{"formula": "a-InGaZnO4 (cooling rate 270 K/ps)", "case": "O atom (neighbours Zn at 1.97 Å (which has 4 O), In at 2.18 Å (6 O), In at 2.21 Å (5 O), In at 2.27 Å (4 O); 2.56 Å from the defect) at an O vacancy holding one H (charge 0; as H on metal; the missing O was bonded to 2 In and 1 Ga; nearest metals In at 2.0 Å, Zn at 2.2 Å, Zn at 2.6 Å, Zn at 2.7 Å and Ga at 2.9 Å)", "xc": "HSE06 on r2SCAN geometries", "remark": "a learned potential made the glass; it may ionize in a larger cell", "integrated s spin density within the atom's PAW sphere [electrons]": 0.016, "p component of the local spin magnetization in the PAW sphere [electrons]": 0.071}